A Sn_Zr center in baddeleyite (ZrO2) (using elemental reference phases for the atomic chemical potentials) was studied in r2SCAN with HSE06 band edges (remark: not checked against measurements), where its E_form (E_F at midgap) equals 6.19 eV and its lowest-formation-energy charge state at midgap equals 0.00 e.
A Li_i center in monoclinic As2Te3 (using elemental reference phases for the atomic chemical potentials) was studied in DFT-HSE06 (remark: a lower state may be missing; not checked against measurements), where its E_form (E_F at midgap) equals -1.21 eV, its lowest-formation-energy charge state at midgap equals 1 e and its formation energy (charge +1, Fermi level at VBM) equals -1.59 eV.
A Zn_i center in 2H-WS2 [P6_3/mmc] (using elemental reference phases for the atomic chemical potentials) was studied in rev-vdW-DF2 with HSE06 band edges (remark: a lower state may be missing; not checked against measurements), where its E_form (E_F at midgap) equals 1.90 eV and its lowest-formation-energy charge state at midgap equals 0.00 e.
A Ta_Zr center in HfZrO4 [Cmmm] (using elemental reference phases for the atomic chemical potentials) was studied in DFT-HSE06 (remark: a hybrid suits this metal reservoir poorly; not checked against measurements), where its E_form (E_F at midgap) equals 1.16 eV, its lowest-formation-energy charge state at midgap equals 1 e, its formation energy (charge +1, Fermi level at VBM) equals -1.50 eV and its formation energy (charge 0, Fermi level at VBM) equals 3.01 eV.
Within DFT-HSE06, a Mo_Zr center in Pb2ZrTiO6 [R3m] (using elemental reference phases for the atomic chemical potentials) (remark: a hybrid suits this metal reservoir poorly; not checked against measurements) is found to have an E_form (E_F at midgap) of 4.37 eV, a lowest-formation-energy charge state at midgap of 2 e, a formation energy (charge +2, Fermi level at VBM) of 0.44 eV, a formation energy (charge +1, Fermi level at VBM) of 2.71 eV, a formation energy (charge 0, Fermi level at VBM) of 5.25 eV and a formation energy (charge -1, Fermi level at VBM) of 7.83 eV.
Zr on Sr's site in cubic SrTiO3 [Pm-3m] (with the pure elements as reservoirs) was studied in r2SCAN with HSE06 band edges (remark: not checked against measurements), where its E_form (E_F at midgap) equals -1.70 eV and its lowest-formation-energy charge state at midgap equals 2 e.
An Ag_Si center in zinc-blende SiC (using elemental reference phases for the atomic chemical potentials) was studied in rev-vdW-DF2 with HSE06 band edges (remark: not converged with the cell's size; not checked against measurements), where its E_form (E_F at midgap) equals 6.65 eV and its lowest-formation-energy charge state at midgap equals 0.00 e.
A Sc_Al center in corundum (Al2O3) (using elemental reference phases for the atomic chemical potentials) was studied in rev-vdW-DF2 with HSE06 band edges (remark: not checked against measurements), where its E_form (E_F at midgap) equals -0.22 eV and its lowest-formation-energy charge state at midgap equals 0.00 e.
A C_La center in A-La2O3 (using elemental reference phases for the atomic chemical potentials) was studied in r2SCAN with HSE06 band edges (remark: not checked against measurements), where its E_form (E_F at midgap) equals 7.31 eV and its lowest-formation-energy charge state at midgap equals 1 e.
Within r2SCAN with HSE06 band edges, a Hf_Si center in β-Si3N4 [P6_3/m] (using elemental reference phases for the atomic chemical potentials) (remark: not checked against measurements) is found to have an E_form (E_F at midgap) of 0.47 eV and a lowest-formation-energy charge state at midgap of 0.00 e.
W on Ge's site in α-quartz GeO2 [P3121] (with the pure elements as reservoirs) was studied in rev-vdW-DF2 with HSE06 band edges (remark: not checked against measurements), where its E_form (E_F at midgap) equals -1.44 eV and its lowest-formation-energy charge state at midgap equals 2 e.
A Sn_Y center in rhombohedral YOF (using elemental reference phases for the atomic chemical potentials) was studied in r2SCAN with HSE06 band edges (remark: not checked against measurements), where its E_form (E_F at midgap) equals 6.91 eV and its lowest-formation-energy charge state at midgap equals 1 e.